First-principles data

Task: estimate the r2SCAN result for an ordered Mg0.25Hg0.25Cd0.5Te(102) slab in I-42m, #121.
Answer: ionization potential (IP) 5.55 eV

Task: estimate the r2SCAN result for a beta-LiGaO2(010) slab.
Answer: ionization potential (IP) 6.60 eV

Task: estimate the r2SCAN result for a CsB3O5(100) slab in P212121, #19.
Answer: ionization potential (IP) 5.58 eV

Q: What does r2SCAN give for the (010) surface plane of CuCd2GaS4 (copper cadmium gallium sulfide) in Cm, #8?
A: The ionization potential (IP) is 5.10 eV.

Q: What does r2SCAN give for the (001) surface plane of Na2PbIn2O6 (sodium lead indium oxide) in C2/m, #12?
A: The ionization potential (IP) is 3.79 eV.

Q: What does r2SCAN+rVV10 give for the (001) surface plane of Tl2ThTe3 (thallium thorium telluride) in C2/m, #12?
A: The ionization potential (IP) is 4.41 eV.

Task: estimate the r2SCAN result for the (01-1) surface plane of CaGd4O7 (calcium gadolinium oxide) in P-1, #2.
Answer: ionization potential (IP) 5.63 eV

Q: What does r2SCAN give for the (001) surface plane of RbLiS (rubidium lithium sulfide) in P4/nmm, #129?
A: The ionization potential (IP) is 2.44 eV.

Task: estimate the r2SCAN+rVV10 result for the (0001) surface plane of Bi2SnTe4 (bismuth tin telluride) in R-3m, #166.
Answer: ionization potential (IP) 5.25 eV

Task: estimate the r2SCAN result for a BeIn2SiN4(110) slab in I-42m, #121.
Answer: ionization potential (IP) 5.09 eV

Q: What does r2SCAN give for the (101) surface plane of LiBaSb (lithium barium antimonide) in Pnma, #62?
A: The ionization potential (IP) is 2.74 eV.

Task: estimate the r2SCAN+U result for the (0001) surface plane of Ga4V2O9 (gallium vanadium oxide) in P-3c1, #165.
Answer: ionization potential (IP) 4.73 eV

Q: What does r2SCAN+rVV10 give for the (010) surface plane of realgar (As4S4) in P21/c, #14?
A: The ionization potential (IP) is 5.77 eV.

Q: What does r2SCAN+D4 give for the (001) surface plane of ZrMo2O8 (zirconium molybdenum oxide) in C2/m, #12?
A: The ionization potential (IP) is 9.17 eV.

Q: What does r2SCAN+U+rVV10 give for the (001) surface of orthorhombic CuGeO3 in Pmma?
A: The ionization potential (IP) is 7.60 eV.

Q: What does r2SCAN+U give for a perovskite HoCrO3(121) slab (remark: 4f levels left out)?
A: The ionization potential (IP) is 5.36 eV.

Task: estimate the r2SCAN result for the (10-11) surface plane of CaNi2F6 (calcium nickel fluoride) in P-31m, #162.
Answer: ionization potential (IP) 6.53 eV

Task: estimate the r2SCAN result for the (1-10) surface of Ba8BiRh7F40 in P-1.
Answer: ionization potential (IP) 2.96 eV

Q: What does r2SCAN give for an ordered Ga0.5Al1.5O3(001) slab in P-1, #2?
A: The ionization potential (IP) is 7.19 eV.

Task: estimate the r2SCAN result for the (001) surface of Li5YS4 in P2/m.
Answer: ionization potential (IP) 4.63 eV

Q: What does r2SCAN+rVV10 give for the (001) surface of LaAsO4 in P21/c?
A: The ionization potential (IP) is 7.56 eV.

Q: What does r2SCAN give for the (110) surface plane of K2Zn3O4 (potassium zinc oxide) in C2/c, #15?
A: The ionization potential (IP) is 3.09 eV.

Q: What does r2SCAN+rVV10 give for the (10-2) surface plane of RbSnS4 (rubidium tin sulfide) in P21/c, #14?
A: The ionization potential (IP) is 3.88 eV.

Q: What does r2SCAN give for the (100) surface plane of TmAgMo2O8 (thulium silver molybdenum oxide) in P4/nnc, #126 (remark: 4f levels left out)?
A: The ionization potential (IP) is 7.68 eV.